Q: What does CCSD(T)//ωB97X-D3(BJ) give for the gas-phase dissociative electron attachment e⁻ + AsH2(tBu) → AsH(tBu)⁻ + H (remark: not checked against measurements)?
A: The thermodynamic threshold (T = 0 K) is 1.97 eV.

Task: estimate the CCSD(T)//PBE0-D3(BJ) result for the gas-phase reaction Be(OEt)2 → BeH(OEt) + MeCHO (remark: not checked against measurements).
Answer: reaction enthalpy at 298 K 200.6 kJ mol⁻¹

Q: What does r²SCAN molecular dynamics give for the recoil ejection of CuBr from the surface of Br-modified Cu(111) (1.5 Br nm⁻² added to the bare surface) (kick along the outward normal to the group CuBr as a whole with ligands that it shared with its neighbours, which has 9 Cu-Cu and 2 Br-Cu bonds to the surface and whose Cu lies 2.02 Å below the highest atom, 0.66 nm² cell at 0 K, one trajectory after a recoil of 5.29 eV)?
A: The attractive force drawing CuBr back to the surface after 21.85 fs is 1.67 eV/Å, the attractive force drawing CuBr back to the surface after 43.33 fs is 1.59 eV/Å, the attractive force drawing CuBr back to the surface after 65.67 fs is 1.72 eV/Å, the attractive force drawing CuBr back to the surface after 90.84 fs is 1.60 eV/Å, the attractive force drawing CuBr back to the surface after 120.77 fs is 1.36 eV/Å and the attractive force drawing CuBr back to the surface after 163.38 fs is 1.02 eV/Å.

Q: What does r²SCAN with HSE06 band edges give for a Mn_Si center in 3C-SiC (F-43m) (remark: this method missed its lab check)?
A: The max. stable charge state q is 1 e and the minimum stable charge state is -1 e.

Task: estimate the PBE0-D3(BJ) result for gaseous ZnEt2(AsH3).
Answer: distance from the central Zn to the ligand C atom 1.949 angstrom, distance from the central Zn to the ligand As atom 3.197 angstrom, q(Zn) of the central atom, IAO 1.16 e and Bader charge of the central Zn atom 0.79 e

Q: What does HSE06+rVV10 on r²SCAN+rVV10 geometries give for an isolated Sn atom on suspended graphene with a 555-777 reconstructed double vacancy (remark: not checked against measurements)?
A: The penetration barrier through the sheet from the landing site is 7.62 eV.

Task: estimate the ωB97M-V/SMD//B3LYP-D4 result for the first intermediate in the aqueous cleavage of the Ge-O bond of Ge(OH)3-OSiH3 (a cluster model of SiGe's oxide) by acid hydrolysis with H3O⁺ (3 further explicit waters, etchant at 1 mol/L, associative path; at this point: adduct).
Answer: Wiberg bond order (WBO) of the germanium–oxygen bond to the leaving group 0.65, IAO-derived charge of the germanium center 1.75 e and q_IAO(leaving O) -1.00 e

Task: estimate the r²SCAN+rVV10 result for SiHMe3 adsorbed on bare AlN(10-10) (coverage 1.08 per nm², intact) (remark: at best metastable, as a reacted form is lower in r2SCAN+rVV10).
Answer: shortest interfacial H-Al bond, adsorbate H to substrate Al 1.84 angstrom, maximum adsorption-induced Si–H bond length change 0.033 angstrom, maximum adsorption-induced Si–C bond length change -0.017 angstrom and maximum adsorption-induced C–H bond length change 0.012 angstrom